Simulation summary

TaMoN in P4/nmm, B substituting for N, 1 in 8 / HSE06 hybrid DFT (remark: doubtful) / substitution energy 1.55 eV
orthorhombic Ba₂Ag₄InSn₃ in No. 21, Al dopant on a Sn site (5-fold site), site fraction 1/9 / HSE06 hybrid DFT / substitution energy 0.49 eV
tetragonal Ba₈Bi₅Te in No. 82, Sb dopant on a Bi site (site 2 of 2), site fraction 1/10 / HSE06 hybrid DFT (remark: doubtful: it includes the strain energy of another functional's geometry) / substitution energy -0.26 eV
Zn2Mo3O8 in P63mc, Sn substituting for Mo, 1 in 6 / r2SCAN meta-GGA (remark: doubtful: the cells may differ in a second way, such as a distortion that only some of them made, so their differences needn't come from the stated change) / substitution energy 2.14 eV
isoferroplatinum (FePt₃), Pb dopant on a Pt site, site fraction 1/24 / OFR2 (remark: not the ground state; doubtful: it includes the strain energy of another functional's geometry) / substitution energy 1.21 eV
Y4CNSe2 in P2/m, S substituting for N, 1 in 4 / DFT-LDA (remark: doubtful: it includes the strain energy of another functional's geometry) / substitution energy -0.45 eV
trigonal NbSn₃S₈ in No. 156, Br dopant on a S site (site 3 of 8), site fraction 1/24 / BEEF-vdW (remark: doubtful: the cells may differ in a second way, such as a distortion that only some of them made, so their differences needn't come from the stated change) / substitution energy 0.09 eV
cubic Nb₃Ga₂C in No. 213, vanadium dopant on a Nb site, site fraction 1/12 / DFT (PBEsol) / substitution energy 0.29 eV